Simulation summary

According to r2SCAN meta-GGA, NiCu$_2$Zn (P4/mmm, #123) has a density of 9.07 g/cm³, an energy above competing phases of 5 meV/atom, a cohesive energy of 3.59 eV/atom and a states at Fermi level of 0.25 per eV per atom.
According to r2SCAN meta-GGA, PaNi$_4$Pt (F-43m, #216) has a density of 13.50 g/cm³, an energy above competing phases of -58 meV/atom, a cohesive energy of 5.65 eV/atom and a states at Fermi level of 0.59 per eV per atom.
According to r2SCAN+rVV10, BaSb2F12 (P-1) has a density of 4.86 g/cm³, an energy above competing phases of -52 meV/atom and a cohesive energy of 4.17 eV/atom.
At the r2SCAN meta-GGA level, NdBi$_2$O$_4$Cl (P4/mmm, #123) shows a density of 7.85 g/cm³ and an energy above competing phases of -59 meV/atom.
According to r2SCAN meta-GGA, β-PbO$_2$ (spin polarization neglected) has a density of 9.39 g/cm³, a cohesive energy of 3.80 eV/atom and a states at Fermi level of 0.043 per eV per atom. Experimentally, PbO2 (tetragonal, P42/mnm) has a density of 9.37 g/cm³ and a cohesive energy of 3.3235 eV per atom (0 K).
According to r2SCAN meta-GGA, Pb$_5$Hf$_3$Ti$_2$O$_{15}$ (Cm, #8) has a density of 9.25 g/cm³ and a cohesive energy of 6.07 eV/atom.
According to r2SCAN+D4, NbTeSe (P2$_1$/m, #11) has a density of 6.74 g/cm³, an energy above competing phases of 47 meV/atom and a states at Fermi level of 0.54 per eV per atom.
According to r2SCAN meta-GGA, AlB2-type ZrB$_2$ (P6/mmm, #191) has a density of 6.07 g/cm³, an energy above competing phases of -279 meV/atom, a cohesive energy of 7.07 eV/atom and a states at Fermi level of 0.09 per eV per atom. When ZrB2 (P6/mmm) is measured, the density is 6.1 g/cm³ (pore-free) and the cohesive energy is 484.15 kcal/mol (derived from the formation enthalpy).
According to r2SCAN+rVV10, Ho$_4$Zr$_3$O$_{12}$ (P-1, #2) has a density of 7.60 g/cm³ and an energy above competing phases of -38 meV/atom.
At the r2SCAN meta-GGA level, Sr$_4$MnTi$_3$O$_{12}$ (Im-3m, #229) shows a density of 5.28 g/cm³, an energy above competing phases of 4 meV/atom and a cohesive energy of 6.18 eV/atom.
At the r2SCAN meta-GGA level, UIr$_2$Ge$_2$ (P4/nmm, #129) shows a density of 14.21 g/cm³, an energy above competing phases of -15 meV/atom, a cohesive energy of 6.14 eV/atom and a states at Fermi level of 0.65 per eV per atom.
According to rev-vdW-DF2, YSbOS$_2$ (P4/nmm, #129) has a density of 4.75 g/cm³ and an energy above competing phases of 37 meV/atom.
At the r2SCAN+rVV10 level, S$_8$O (Pca2$_1$, #29) shows a density of 2.17 g/cm³, an energy above competing phases of 48 meV/atom and a cohesive energy of 3.18 eV/atom. Experimentally, it has a density of 2.13 g/cm³.
At the r2SCAN meta-GGA level, Nb5Os (Cmmm) shows a density of 10.57 g/cm³, an energy above competing phases of -7 meV/atom, a cohesive energy of 6.94 eV/atom and a states at Fermi level of 0.66 per eV per atom.
According to r2SCAN meta-GGA, HoCuW2O8 (P2/c) has a density of 8.29 g/cm³ and an energy above competing phases of 14 meV/atom.
At the r2SCAN meta-GGA level, MgAg$_3$Au$_2$ (R32, #155) shows a density of 11.82 g/cm³, an energy above competing phases of 34 meV/atom, a cohesive energy of 3.07 eV/atom and a states at Fermi level of 0.27 per eV per atom.